Calculated properties

| compound | method | remark | result |
|---|---|---|---|
| H-transfer step from adsorbed H2O to the Ru(10-11) surface, H2O* → OH* + H* | optB88-vdW//rev-vdW-DF2 | the same calculation in rev-vdW-DF2 missed its lab check | E_a from the adsorbed reactant 0.68 eV; E_a,app (from the gas-phase reactant) 0.02 eV |
| H elimination from cyclo[CH2CH2CHCHCH]* to give CpH* and H* on the Al/Ir-terminated (110) facet of IrAl | RPBE//rev-vdW-DF2 | - | E_a from the adsorbed reactant 0.65 eV |
| reaction TiCpCl* → Ti(Cp)* + Cl* on Si-terminated C49-TiSi2(021) (axes a < c < b) | optB88-vdW//rev-vdW-DF2 | the same calculation in rev-vdW-DF2 missed its lab check; the surface itself rearranges; the saddle has no imaginary mode on a rigid slab; the barrier may be far too high, as the path may not begin at the reactant's lowest pose | E_a from the adsorbed reactant 0.60 eV |
| SiI3OCH3(a) → CH3O(a) + SiI3(a) at the Si-terminated NbSi2(10-12) surface | optB88-vdW//rev-vdW-DF2 | the same calculation in rev-vdW-DF2 missed its lab check; the path may rise further; a lower path, on which other bonds change too, may exist; only an estimate, as no saddle converged; further bonds break past the saddle | E_a from the adsorbed reactant 0.31 eV; E_a,app (from the gas-phase reactant) -0.58 eV |
| the reaction NHNH* → 2 NH* on Ir(211) | rev-vdW-DF2 | this method missed its lab check | E_a from the adsorbed reactant 1.04 eV; E_a,app (from the gas-phase reactant) -1.99 eV |
| the reaction CH3CCCCH3* → CH3CCCCH2* + H* on Al/Rh-terminated RhAl(110) | rev-vdW-DF2 | this method missed its lab check | E_a from the adsorbed reactant 0.73 eV |
| reaction RhCp(CO)2* → RhCp(CO)* + CO* on Rh(211) | RPBE//rev-vdW-DF2 | a bond is so stretched that an adsorbate may be little more than its pieces; a lower path, on which other bonds change too, may exist; the barrier may be far too high, as the path may not begin at the reactant's lowest pose; it probably has a faster way to split | E_a from the adsorbed reactant 0.89 eV |
| the reaction CH2CCHC(CH2)OH* → CH2CCHC(CH2)O* + H* on Sc/Si-terminated ScSi(010) (axes c < a < b) | rev-vdW-DF2 | this method missed its lab check | E_a from the adsorbed reactant 0.42 eV; E_a,app (from the gas-phase reactant) -2.55 eV |
| surface dissociation step CH2NCH2* + * → CH2NCH* + H* on Al/Co-terminated CoAl(110) | rev-vdW-DF2 | this method missed its lab check | E_a from the adsorbed reactant 0.52 eV |
| reaction Ti(C2H5)I3(a) → Ti(C2H4)I3(a) + H(a) on Al-terminated γ-TiAl(110) | rev-vdW-DF2 | this method missed its lab check; further bonds break past the saddle | E_a from the adsorbed reactant 0.92 eV |
| MoOI3(ads) → MoI3(ads) + O(ads) on Si-terminated tetragonal MoSi2(112) | rev-vdW-DF2 | this method missed its lab check; the saddle has no imaginary mode on a rigid slab; further bonds break past the saddle | E_a from the adsorbed reactant 0.09 eV |
| SiCl2I* → SiClI* + Cl* on the Si-terminated NiSi2(111) surface | r2SCAN+rVV10//rev-vdW-DF2 | the same calculation in rev-vdW-DF2 missed its lab check | E_a from the adsorbed reactant 0.97 eV |